- Sm4MgRh (F-43m): r²SCAN ε1 at 633 nm -0.41, imaginary part of the dielectric function at 633 nm 22
- RbBiCoCl6 (C2, no. 5): HSE size of the largest magnetic moment inside any cobalt atomic sphere 2.70 Bohr magnetons
- Pd3Pt3Au2 (C2/m, no. 12): r²SCAN Pt–Pt nearest-neighbor distance 2.67 Å, minimum Pd–Pt interatomic distance 2.78 Å, minimum Pd–Au interatomic distance 2.80 Å, Pd–Pd nearest-neighbor distance 2.80 Å
- LaPt5Sn2 (Immm, no. 71): r²SCAN mean La Bader volume 21.2 Å3, mean Pt Bader volume 20.9 Å3, mean Sn Bader volume 16.9 Å3